Q: What does PBE give for SnS2 (I-42d)?
A: The lowest zone-center optical phonon frequency (negative if imaginary) is 64.88 1/cm and the mean clamped-ion dielectric constant is 5.215.
In the lab, SnS2 (P-3m1) shows an electronic permittivity of 5.7 (along c, infrared reflectivity).

Q: What does PET-OMat-S (machine-learned potential) give for TlBiS2 (R-3m) (+1.5% biaxial strain in the (0001) plane)?
A: The lowest zone-center optical phonon frequency (negative if imaginary) is 36.84 1/cm.

Q: What does PBE give for α-germanium monotelluride?
A: The lowest zone-center optical phonon frequency (negative if imaginary) is 94.03 1/cm.

Q: What does PBE give for Mg<sub>2</sub>TiSiO<sub>6</sub> (R3) (at 6 GPa)?
A: The lowest zone-center optical phonon frequency (negative if imaginary) is 244.8 1/cm, the mean clamped-ion dielectric constant is 4.035, the long-wavelength index of refraction (isotropic average) is 2.009 and the linear birefringence (e-ray index minus o-ray index) is -0.197.

Q: What does PBE give for TiSiO<sub>4</sub> (titanium orthosilicate) (Cmmm) (-0.8% biaxial strain in the (010) plane)?
A: The lowest zone-center optical phonon frequency (negative if imaginary) is 105.3 1/cm.

Q: What does PET-OMat-S (machine-learned potential) give for CuSbSe2 (R3m)?
A: The lowest zone-center optical phonon frequency (negative if imaginary) is 15.39 1/cm.

Q: What does MACE-MPA-0 (machine-learned potential) give for InGaAsSb (Pmm2)?
A: The lowest zone-center optical phonon frequency (negative if imaginary) is 54.95 1/cm.

Task: estimate the PET-OMAD-S (machine-learned potential) result for ordered Zr<sub>0.5</sub>Ti<sub>0.5</sub>O<sub>2</sub> (Cmmm) (+1.6% biaxial strain in the (100) plane, other dimensions held).
Answer: lowest zone-center optical phonon frequency (negative if imaginary) -237.9 1/cm

Q: What does MACE-MPA-0 (machine-learned potential) give for ScInGa<sub>2</sub>O<sub>6</sub> (R3)?
A: The lowest zone-center optical phonon frequency (negative if imaginary) is 139.8 1/cm.

Q: What does PBEsol give for Ba<sub>2</sub>ZrTiO<sub>6</sub> (Fm-3m) (+1.6% biaxial strain in the (110) plane) (remark: doubtful)?
A: The lowest zone-center optical phonon frequency (negative if imaginary) is -38.24 1/cm.

Task: estimate the MACE-MPA-0 (machine-learned potential) result for Ni<sub>6</sub>BSn<sub>2</sub> (P-62m).
Answer: lowest zone-center optical phonon frequency (negative if imaginary) 86.09 1/cm

Task: estimate the PET-OMAD-S (machine-learned potential) result for HfWSiPd (Pmmm).
Answer: lowest zone-center optical phonon frequency (negative if imaginary) 102.3 1/cm